formula & space group & case & theory & mean radial displacement of the defect's first coordination shell (positive outward) [angstrom] & maximum change in position of a host atom [angstrom] \\
\hline
MgZnGa$_{4}$O$_{8}$ & R3m, no. 160 & $\mathrm{Ga_{Mg}}^{0}$ center, 56-atom supercell & r²SCAN & -0.061 & 0.065 \\
Ba4CaF10 & I4/m & neutral F vacancy (7-fold site), 30-atom cell & HSE06 & -0.003 & 0.115 \\
Ba$_{2}$HfS$_{4}$ & P2$_{1}$/m, no. 11 & $\mathrm{Hf_{Ba}}^{0}$ center (6-fold site), 28-atom supercell & HSE06 & -0.540 & 0.679 \\
SnGe13 & R3m & neutral Ge vacancy (site 13 of 13), 42-atom cell & r²SCAN & -0.590 & 2.043 \\
Nb₂WCN₂ & P-6m2 & neutral C vacancy defect, 24-atom host supercell & r²SCAN & 0.025 & 0.027 \\
Zr$_{2}$Pt$_{2}$GaAl & P$\bar{6}$m2, no. 187 & $\mathrm{Va_{Al}}^{0}$ center, 36-atom supercell & r²SCAN & 0.082 & 0.276 \\
Ba2As & Fm-3m & neutral As vacancy, 24-atom cell & r²SCAN & 0.096 & 0.096 \\
MnRh$_{4}$AuGa$_{2}$ & P4/mmm, no. 123 & $\mathrm{Va_{Mn}}^{0}$ center, 32-atom supercell & GGA-PBEsol & -0.001 & 0.063 \\